DFT results

| formula | case | theory | remark | initial-state O 1s core-level binding energy shift relative to the O average in the defect-free film [eV] | initial-state contribution to the O 1s binding energy shift, referenced to the same atom with no defect present [eV] |
|---|---|---|---|---|---|
| amorphous Ga-Zn-O with Ga:Zn = 1:1 | O atom (bonded to 2 Ga and 2 Zn; 2.84 Å from the defect) at an O vacancy (charge 0; the missing O was bonded to 1 Ga and 2 Zn; nearest metals Ga at 1.5 Å, Zn at 1.6 Å, Zn at 1.8 Å, Zn at 2.9 Å and Zn at 3.8 Å) | r²SCAN | not checked against measurements; a learned potential made the glass; with the core hole its sign may differ | 0.41 | -0.12 |
| amorphous In-Ga oxide (In:Ga = 2:1) | O atom (bonded to 2 In and 1 Ga; 3.67 Å from the defect) at an O vacancy (charge +2; the missing O was bonded to 4 In; nearest metals In at 2.2 Å, In at 2.3 Å, In at 2.3 Å, In at 2.5 Å and In at 3.6 Å) | r²SCAN | not checked against measurements; a learned potential made the glass; without the cell's charged background, about 0.2 eV higher per unit of positive charge; with the core hole its sign may differ | -0.41 | -0.02 |
| amorphous In-Ga-O with In:Ga = 1:5 | O atom (bonded to 3 Ga; 2.96 Å from the defect) at an O vacancy (charge +2; the missing O was bonded to 3 Ga; nearest metals Ga at 1.8 Å, Ga at 2.3 Å, Ga at 2.4 Å, Ga at 2.5 Å and In at 3.5 Å) | r²SCAN | not checked against measurements; a learned potential made the glass; without the cell's charged background, about 0.2 eV higher per unit of positive charge; with the core hole its sign may differ | 0.61 | 0.52 |
| amorphous InGaZnO4 (cooled at 3 K/ps) | O atom (bonded to 1 In, 1 Ga and 2 Zn; 2.81 Å from the defect) at an O vacancy holding one H (charge -1; as H on metal; the missing O was bonded to 2 In and 1 Zn; nearest metals In at 1.8 Å, In at 1.9 Å, Zn at 2.2 Å, Ga at 3.3 Å and Zn at 3.5 Å) | r²SCAN | not checked against measurements; a learned potential made the glass; it may ionize in a larger cell; metals trap two of the electrons, and in HSE06 such forms are almost never as stable as charge +1; without the cell's charged background, about 0.2 eV higher per unit of positive charge; with the core hole its sign may differ | 0.32 | -0.06 |